When a neutral Cd vacancy (V$_{\mathrm{Cd}}$) (next to 2 S and 4 Se) in Cd$_2$SSe (P-1, triclinic) (36-atom cell) is calculated with DFT (PBEsol), the calculated largest energy gap near the Fermi level is 0.216 eV and the calculated energy gap between occupied and unoccupied states is 0.000 eV.
When substitutional O on the S site (O$_{\mathrm{S}}$) (site 1 of 2) in AsS (P2$_1$2$_1$2$_1$, orthorhombic) (1 in 16) is calculated with rVV10, the substitutional energy is -1.3 eV.
When substitutional C on the S site (C$_{\mathrm{S}}$) (4-fold site) in Bi$_2$OS$_2$ (P4/nmm, tetragonal) (25% C) is calculated with PBEsol+SOC (remark: doubtful: the moment doesn't fit the electron count, so bands are partly filled on this k-mesh), the total magnetization of the cell is 1.38 μ_B, the largest local magnetic moment (spin contribution) is 0.506 μ_B and the maximum absolute m$_{orb}$ over all atomic sites is 0.007 μ_B.
When GdFeO3-type TiYO$_3$ is calculated with hybrid DFT (HSE06), the calculated largest energy gap near the Fermi level is 2.878 eV, the calculated energy gap between occupied and unoccupied states is 2.077 eV and the largest local magnetic moment (spin contribution) is 0.844 μ_B. As measured, TiYO3 (Pnma) has a band gap of 1.0 eV (Mott gap, approximate) and an ordered moment of 0.77 μB (powder, for Ti, low temperature, neutron diffraction).
We ran PET-MAD-S 1.6 (machine-learned potential) on WMo$_3$Nb$_4$B$_4$ (Cm, monoclinic) and found that its enthalpy of formation is -0.6 eV atom⁻¹.
When UCs$_2$Br$_6$ (Fm-3m, cubic) is calculated with DFT (PBEsol) (remark: doubtful), the near-Fermi-level density of states (DOS, window half-width ≈ 0.2 eV) is 1.115 states/eV per atom and the spin polarization near the Fermi level is 100 %.
When the (110) face of Ag$_5$Ti$_2$ (I4/mmm, tetragonal) (8.2 Å film) is calculated with DFT (PBEsol), the work function φ is 4.2 eV.
We ran DFT (r2SCAN) on a neutral Ti vacancy (V$_{\mathrm{Ti}}$) (next to 2 C and 4 N) in TiCrCN (P-1, triclinic) (32-atom cell) (remark: doubtful: the result may owe much to the strain of another method's geometry) and found that its near-Fermi-level density of states (DOS, window half-width ≈ 0.4 eV) is 0.341 states/eV per atom, its spin polarization near the Fermi level is -12.07 % and its total magnetization of the cell is 0.622 μ_B.
We ran DFT (r2SCAN) on ZnCo$_2$Ge (P4/mmm, tetragonal) and found that its enthalpy of formation is 0.0 eV atom⁻¹.
We ran DFT (PBEsol) on PdPt$_2$Ge (Fmmm, orthorhombic) and found that its near-Fermi-level density of states (DOS, window half-width ≈ 0.4 eV) is 0.346 states/eV per atom.
We ran rVV10 on substitutional Cl on the S site (Cl$_{\mathrm{S}}$) (site 2 of 3) in Si$_2$S$_3$Se (Cm, monoclinic) (1 in 24) and found that its total magnetization of the cell is 1 μ_B and its largest local magnetic moment (spin contribution) is 0.127 μ_B.
When substitutional Cu on the Fe site (Cu$_{\mathrm{Fe}}$) (site 1 of 2) in NiFe$_3$ (I4/mmm, tetragonal) (1 in 27) is calculated with DFT (r2SCAN), the substitutional energy is 0.3 eV.